First-principles data

Tl3Ag3Te5Se (Cm) by DFT-HSE06 (remark: doubtful: the reference from which the result counts may be unsound) => ΔE_mix vs. R-3m AgTlSe2 and R-3m AgTlTe2 4.568 meV/atom
Ag3Tl3Te4Se2 (C2/m) by r²SCAN+SOC (remark: doubtful: it includes the strain energy of another functional's geometry) => ΔE_mix vs. R-3m AgTlSe2 and R-3m AgTlTe2 3.510 meV/atom